amorphous phase of InGaZnO₄ (3 K/ps quench), Zn atom (bonded to 4 O and 1 H; to 4 O without the defect; 1.74 Å from the defect) at an O vacancy holding one H (charge +1; as H on metal; the missing O was bonded to 1 In, 1 Ga and 2 Zn; nearest metals Zn at 1.7 Å, Zn at 1.8 Å, Ga at 2.1 Å, In at 3.0 Å and Zn at 3.2 Å) / LAK on r²SCAN geometries (remark: such values missed their lab check; a learned potential made the glass; includes a lasting rearrangement of the glass) / QCC C_Q for Zn-67 20.4 MHz